Crystal, System, Method, Remark, Result
amorphous InGaZnO4, "Ga atom (bonded to 4 O at 1.81 to 1.87 Å) (the higher in coupling of 2 such), quenched structure 4, no defects", HSE06 on r2SCAN geometries, such values missed their lab check; a learned potential made the glass, quadrupole coupling C_Q of ⁷¹Ga 17.9 MHz
amorphous indium-gallium oxide (1:1 In:Ga), "Ga atom (bonded to 4 O; to 5 O without the defect; 3.56 Å from the defect) at an O vacancy holding one H (charge +1; as H on metal; the missing O was bonded to 2 In and 1 Ga; nearest metals Ga at 1.7 Å, In at 2.1 Å, In at 2.8 Å, Ga at 3.1 Å and Ga at 3.2 Å)", r2SCAN, such values missed their lab check; a learned potential made the glass, quadrupole coupling C_Q of ⁷¹Ga -17.9 MHz; field-gradient asymmetry η 0.42
amorphous In-Ga-Zn-O (In:Ga:Zn = 1:3:6), "Ga atom (bonded to 4 O; 3.27 Å from the defect) at interstitial H (charge -1; as H on metal; nearest metals Ga at 1.6 Å, Zn at 2.1 Å, In at 2.7 Å, Zn at 3.2 Å and Ga at 3.3 Å)", r2SCAN, such values missed their lab check; a learned potential made the glass; usually not the lowest form at this charge; includes a lasting rearrangement of the glass, quadrupole coupling C_Q of ⁷¹Ga -17.2 MHz; field-gradient asymmetry η 0.57
amorphous In-Ga-Zn-O (In:Ga:Zn = 1:1:2), "Ga atom (neighbours O at 1.81, 1.88 and 1.96 Å; H at 1.57 Å; nearest metal Zn at 2.79 Å; 1.57 Å from the defect) at an O vacancy holding two H (charge 0; as two H on metals; the missing O was bonded to 1 In, 1 Ga and 2 Zn; nearest metals In at 1.9 Å, Zn at 2.4 Å, Zn at 2.4 Å, Ga at 2.7 Å and Zn at 3.4 Å)", LAK on r2SCAN geometries, such values missed their lab check; a learned potential made the glass; includes a lasting rearrangement of the glass, quadrupole coupling C_Q of ⁷¹Ga 28.3 MHz; field-gradient asymmetry η 0.45
amorphous indium-gallium oxide (1:2 In:Ga), "Ga atom (bonded to 4 O at 1.85 to 1.88 Å), quenched structure 2, no defects", r2SCAN, such values missed their lab check; a learned potential made the glass, quadrupole coupling C_Q of ⁷¹Ga 9.6 MHz; field-gradient asymmetry η 0.73
amorphous indium-gallium oxide (2:1 In:Ga), "Ga atom (bonded to 4 O; 3.95 Å from the defect) at interstitial H (charge -1; as a hydroxyl; nearest metals Ga at 2.4 Å, In at 2.7 Å, In at 2.8 Å, In at 2.8 Å and In at 3.2 Å)", LAK on r2SCAN geometries, "such values missed their lab check; a learned potential made the glass; it may ionize in a larger cell; metals trap two of the electrons, and in HSE06 such forms are almost never as stable as charge +1", quadrupole coupling C_Q of ⁷¹Ga 14.2 MHz
amorphous In-Ga-Zn oxide (In:Ga:Zn = 1:1:4), "Ga atom (bonded to 4 O at 1.79 to 1.91 Å), defect-free, quenched sample 1", LAK on r2SCAN geometries, such values missed their lab check; a learned potential made the glass, quadrupole coupling C_Q of ⁷¹Ga -25.6 MHz
amorphous In-Ga-Zn-O (In:Ga:Zn = 1:2:1), "Ga atom (bonded to 4 O; 3.29 Å from the defect) at interstitial H (charge +1; as a hydroxyl; nearest metals Ga at 2.4 Å, In at 2.6 Å, In at 2.7 Å, In at 2.9 Å and In at 3.0 Å)", r2SCAN, such values missed their lab check; a learned potential made the glass, quadrupole coupling C_Q of ⁷¹Ga 20.0 MHz; field-gradient asymmetry η 0.38
amorphous In-Ga-Zn-O (In:Ga:Zn = 5:1:3), "Ga atom (bonded to 4 O; 2.73 Å from the defect) at an O vacancy holding two H (charge 0; as two H on metals; the missing O was bonded to 2 In and 1 Zn; nearest metals In at 2.1 Å, In at 2.1 Å, Zn at 2.2 Å, In at 3.2 Å and Zn at 3.2 Å)", LAK on r2SCAN geometries, such values missed their lab check; a learned potential made the glass, quadrupole coupling C_Q of ⁷¹Ga 15.0 MHz
amorphous In-Ga-Zn-O (In:Ga:Zn = 4:2:3), "Ga atom (bonded to 4 O at 1.81 to 1.86 Å), quenched structure 2, no defects", HSE06 on r2SCAN geometries, such values missed their lab check; a learned potential made the glass, quadrupole coupling C_Q of ⁷¹Ga -14.8 MHz
amorphous gallium-zinc oxide (2:1 Ga:Zn), "Ga atom (bonded to 4 O; 3.70 Å from the defect) at an O vacancy holding one H (charge -1; as H on metal; the missing O was bonded to 2 Ga and 1 Zn; nearest metals Ga at 1.3 Å, Ga at 2.0 Å, Zn at 2.1 Å, Ga at 3.1 Å and Ga at 3.3 Å)", HSE06 on r2SCAN geometries, "such values missed their lab check; a learned potential made the glass; metals trap two of the electrons, and in HSE06 such forms are almost never as stable as charge +1; the sign means little, as η is near 1", quadrupole coupling C_Q of ⁷¹Ga 22.6 MHz
amorphous In-Ga-Zn-O (In:Ga:Zn = 3:2:1), "Ga atom (bonded to 4 O; 2.81 Å from the defect) at an O vacancy holding one H (charge -1; as H on metal; the missing O was bonded to 2 In and 1 Zn; nearest metals In at 2.0 Å, Zn at 2.3 Å, In at 2.5 Å, Ga at 2.8 Å and Ga at 3.4 Å)", r2SCAN, "such values missed their lab check; a learned potential made the glass; it may ionize in a larger cell; metals trap two of the electrons, and in HSE06 such forms are almost never as stable as charge +1", quadrupole coupling C_Q of ⁷¹Ga -17.3 MHz; field-gradient asymmetry η 0.33